Calculated properties

compound & system & functional & remark & result \\
\hline
low-density amorphous structure of InGaZnO$_4$ at 4.75 grams per cubic centimetre & O atom (bonded to 1 In, 1 Ga and 1 Zn; 2.71 Å from the defect) at interstitial H (charge -1; as H on metal; nearest metals Ga at 1.6 Å, Ga at 2.0 Å, Ga at 2.8 Å, Zn at 3.3 Å and In at 3.4 Å) & HSE06 on r2SCAN geometries & such values missed their lab check; a learned potential made the glass; usually not the lowest form at this charge & quadrupole coupling C_Q of ¹⁷O 6.26 MHz \\
amorphous gallium zinc oxide with an atomic Ga:Zn ratio of 1:1 & O atom (bonded to 1 Ga and 3 Zn; to 4 Zn without the defect; 2.68 Å from the defect) at an O vacancy holding one H (charge -1; as H on metal; the missing O was bonded to 1 Ga and 3 Zn; nearest metals Ga at 1.5 Å, Zn at 1.7 Å, Zn at 1.8 Å, Zn at 2.0 Å and Ga at 3.3 Å) & HSE06 on r2SCAN geometries & such values missed their lab check; a learned potential made the glass; metals trap two of the electrons, and in HSE06 such forms are almost never as stable as charge +1 & quadrupole coupling C_Q of ¹⁷O 1.75 MHz \\
amorphous In-Ga-Zn oxide (In:Ga:Zn = 3:1:2) & O atom (bonded to 2 In and 2 Zn at 1.95 to 2.17 Å), defect-free, quenched sample 7 & LAK on r2SCAN geometries & such values missed their lab check; a learned potential made the glass & quadrupole coupling C_Q of ¹⁷O 1.40 MHz \\
amorphous indium gallium zinc oxide with an atomic ratio of In:Ga:Zn = 2:1:2 & O atom (bonded to 2 In, 1 Ga and 1 Zn; 2.52 Å from the defect) at an O vacancy holding one H (charge +1; as H on metal; the missing O was bonded to 1 In, 1 Ga and 2 Zn; nearest metals Zn at 2.0 Å, Zn at 2.0 Å, Ga at 2.2 Å, In at 2.9 Å and Zn at 3.1 Å) & LAK on r2SCAN geometries & such values missed their lab check; a learned potential made the glass; includes a lasting rearrangement of the glass & quadrupole coupling C_Q of ¹⁷O 2.75 MHz \\
amorphous indium gallium zinc oxide with an atomic ratio of In:Ga:Zn = 1:2:1 & O atom (bonded to 1 Ga and 3 Zn; to 1 Ga and 2 Zn without the defect; 2.95 Å from the defect) at interstitial H (charge -1; as H on metal; nearest metals Zn at 1.5 Å, Ga at 2.1 Å, In at 3.3 Å, Zn at 3.4 Å and Ga at 3.5 Å) & HSE06 on r2SCAN geometries & such values missed their lab check; a learned potential made the glass; usually not the lowest form at this charge; includes a lasting rearrangement of the glass & quadrupole coupling C_Q of ¹⁷O 4.30 MHz \\
amorphous indium zinc oxide with an atomic In:Zn ratio of 1:5 & O atom (bonded to 1 In and 3 Zn; 2.60 Å from the defect) at interstitial H (charge -1; as a hydroxyl; nearest metals Zn at 2.3 Å, Zn at 2.3 Å, In at 2.5 Å, Zn at 2.6 Å and Zn at 2.6 Å) & LAK on r2SCAN geometries & such values missed their lab check; a learned potential made the glass; it may ionize in a larger cell; metals trap two of the electrons, and in HSE06 such forms are almost never as stable as charge +1; includes a lasting rearrangement of the glass; the sign means little, as η is near 1 & quadrupole coupling C_Q of ¹⁷O -2.68 MHz \\
amorphous Ga2O3 & O atom (bonded to 3 Ga; 3.44 Å from the defect) at an O vacancy (charge +2; the missing O was bonded to 3 Ga; nearest metals Ga at 2.1 Å, Ga at 2.1 Å, Ga at 2.3 Å, Ga at 2.7 Å and Ga at 3.1 Å) & LAK on r2SCAN geometries & such values missed their lab check; a learned potential made the glass & quadrupole coupling C_Q of ¹⁷O 5.70 MHz \\
amorphous In-Ga-Zn oxide (In:Ga:Zn = 2:1:1) & O atom (bonded to 2 In and 1 Ga; 3.56 Å from the defect) at interstitial H (charge +1; as a hydroxyl; nearest metals In at 2.6 Å, In at 2.8 Å, In at 2.8 Å, In at 3.0 Å and Ga at 3.1 Å) & HSE06 on r2SCAN geometries & such values missed their lab check; a learned potential made the glass & quadrupole coupling C_Q of ¹⁷O -4.61 MHz \\
In$_2$O$_3$ in the amorphous phase & O atom (bonded to 3 In; to 4 In without the defect; 1.99 Å from the defect) at an O vacancy (charge +2; the missing O was bonded to 4 In; nearest metals In at 2.0 Å, In at 2.4 Å, In at 2.5 Å, In at 2.7 Å and In at 3.2 Å) & DFT-r2SCAN & such values missed their lab check; a learned potential made the glass; includes a lasting rearrangement of the glass & quadrupole coupling C_Q of ¹⁷O 4.78 MHz; field-gradient asymmetry η 0.74 \\
amorphous indium gallium oxide with an atomic In:Ga ratio of 1:5 & O atom (bonded to 3 Ga; 3.49 Å from the defect) at interstitial H (charge -1; as H on metal; nearest metals Ga at 1.6 Å, In at 2.5 Å, Ga at 3.0 Å, Ga at 3.2 Å and Ga at 3.5 Å) & DFT-r2SCAN & such values missed their lab check; a learned potential made the glass; usually not the lowest form at this charge & quadrupole coupling C_Q of ¹⁷O 5.76 MHz; field-gradient asymmetry η 0.67 \\
amorphous In-Ga-Zn oxide (In:Ga:Zn = 1:1:2) & O atom (bonded to 1 In and 3 Zn; 2.65 Å from the defect) at interstitial H (charge -1; as a hydroxyl; nearest metals Zn at 2.3 Å, Zn at 2.4 Å, In at 2.5 Å, Zn at 2.8 Å and Zn at 3.1 Å) & LAK on r2SCAN geometries & such values missed their lab check; a learned potential made the glass; metals trap two of the electrons, and in HSE06 such forms are almost never as stable as charge +1 & quadrupole coupling C_Q of ¹⁷O -2.29 MHz \\